Computed values

| compound | system | functional | remark | result |
|---|---|---|---|---|
| antiparallel bilayer of CdI2-type ZnCl2 on H-MoTe2 midway between AbA BaC and AbA CbA stacking | sites lettered from the bottom, anions in capitals, strained to a common lattice | HSE06-D3(BJ) on r²SCAN+rVV10 geometries | not checked against measurements; sensitive to the layer spacing, which this method didn't relax | relative energy with respect to AbA BaC stacking 19.36 meV per unit cell |
| an antiparallel bilayer of MgCl2 on H-MoTe2 in AbA CbA stacking | sites lettered from the bottom, anions in capitals, strained to a common lattice | r²SCAN+rVV10 | not checked against measurements | relative energy with respect to AbA BaC stacking 6.91 meV per unit cell; d_int (distance between the layers' facing atomic planes) 3.498 Å; potential step (top vacuum minus bottom vacuum) 173.6 mV; interlayer shear mode of rigid layers 14.3 cm-1; LB mode frequency (rigid-layer approximation) 32.6 cm-1; interlayer electron transfer (bottom to top) -3.83 ×10¹² cm⁻² |
| antiparallel bilayer of SnS2 on H-MoTe2 midway between AbA BaC and AbA CbA stacking | sites lettered from the bottom, anions in capitals, strained to a common lattice | optB86b-vdW | not checked against measurements; rough, as the gap is nearly or fully closed; sensitive to the choice of valence shells | relative energy with respect to AbA BaC stacking 24.97 meV per unit cell; d_int (distance between the layers' facing atomic planes) 3.290 Å |
| an antiparallel bilayer of HfS2 on H-MoTe2 in AbA CbA stacking | sites lettered from the bottom, anions in capitals, strained to a common lattice | rev-vdW-DF2 | not checked against measurements; rough, as the gap is nearly or fully closed; sensitive to the choice of valence shells | relative energy with respect to AbA BaC stacking -14.21 meV per unit cell; d_int (distance between the layers' facing atomic planes) 3.156 Å |